{"compound": "amorphous In-Ga-Zn-O (In:Ga:Zn = 1:4:1)", "system": "O atom (bonded to 2 Ga and 1 Zn at 1.84 to 2.02 Å), sample 1, generated by quenching, no defect introduced", "method": "r²SCAN", "remark": "such values missed their lab check; a learned potential made the glass", "C_Q(¹⁷O) [MHz]": 4.79, "EFG asymmetry parameter η": 0.69}
{"compound": "amorphous ternary oxide containing indium and zinc in a mole ratio of 5 to 1", "system": "O atom (bonded to 2 In and 2 Zn; 3.79 Å from the defect) at an O vacancy (charge 0; the missing O was bonded to 3 In and 1 Zn; nearest metals In at 1.8 Å, Zn at 2.4 Å, In at 2.6 Å, In at 2.7 Å and In at 3.0 Å)", "method": "LAK on r2SCAN geometries", "remark": "such values missed their lab check; a learned potential made the glass; it may ionize in a larger cell", "C_Q(¹⁷O) [MHz]": -2.86}
{"compound": "InGaZnO4 (amorphous, low density, 5.24 g/cm³)", "system": "O atom (bonded to 2 In, 1 Ga and 1 Zn at 1.83 to 2.35 Å), sample 3, generated by quenching, no defect introduced", "method": "r2SCAN with semicore states", "remark": "such values missed their lab check; a learned potential made the glass", "C_Q(¹⁷O) [MHz]": -2.24}
{"compound": "amorphous In-Ga-Zn oxide (In:Ga:Zn = 5:1:3)", "system": "O atom (bonded to 3 In and 1 Zn; 3.17 Å from the defect) at an O vacancy holding two H (charge +2; as one H on metal and a hydroxyl; the missing O was bonded to 3 In and 1 Zn; nearest metals In at 2.0 Å, In at 2.5 Å, In at 2.6 Å, Zn at 2.6 Å and In at 3.6 Å)", "method": "LAK on r2SCAN geometries", "remark": "such values missed their lab check; a learned potential made the glass", "C_Q(¹⁷O) [MHz]": 2.00}
{"compound": "amorphous ternary oxide containing indium and gallium in a mole ratio of 3 to 1", "system": "O atom (bonded to 3 In and 1 Ga at 1.91 to 2.29 Å), sample 2, generated by quenching, no defect introduced", "method": "r2SCAN with semicore states", "remark": "such values missed their lab check; a learned potential made the glass", "C_Q(¹⁷O) [MHz]": -2.44}
{"compound": "amorphous ternary oxide containing gallium and zinc in a mole ratio of 1 to 1", "system": "O atom (bonded to 2 Ga and 1 Zn; 2.91 Å from the defect) at an O vacancy holding one H (charge -1; as H on metal; the missing O was bonded to 2 Ga and 1 Zn; nearest metals Ga at 1.9 Å, Zn at 1.9 Å, Ga at 2.4 Å, Zn at 3.2 Å and Ga at 3.3 Å)", "method": "HSE06 on r2SCAN geometries", "remark": "such values missed their lab check; a learned potential made the glass; metals trap two of the electrons, and in HSE06 such forms are almost never as stable as charge +1", "C_Q(¹⁷O) [MHz]": 6.04}
{"compound": "amorphous In-Ga-Zn-O (In:Ga:Zn = 2:2:1)", "system": "O atom (bonded to 3 In; 3.09 Å from the defect) at interstitial H (charge -1; as a hydroxyl; nearest metals Zn at 2.5 Å, In at 2.6 Å, In at 2.6 Å, Zn at 2.9 Å and Ga at 3.0 Å)", "method": "r²SCAN", "remark": "such values missed their lab check; a learned potential made the glass; metals trap two of the electrons, and in HSE06 such forms are almost never as stable as charge +1; includes a lasting rearrangement of the glass", "C_Q(¹⁷O) [MHz]": 4.95, "EFG asymmetry parameter η": 0.69}
{"compound": "amorphous In-Ga-Zn-O (In:Ga:Zn = 10:1:1)", "system": "O atom (bonded to 4 In; 2.81 Å from the defect) at an O vacancy holding one H (charge -1; as H on metal; the missing O was bonded to 3 In; nearest metals In at 2.1 Å, In at 2.2 Å, In at 2.4 Å, Ga at 2.9 Å and In at 3.5 Å)", "method": "LAK on r2SCAN geometries", "remark": "such values missed their lab check; a learned potential made the glass; it may ionize in a larger cell; metals trap two of the electrons, and in HSE06 such forms are almost never as stable as charge +1; includes a lasting rearrangement of the glass", "C_Q(¹⁷O) [MHz]": -2.00}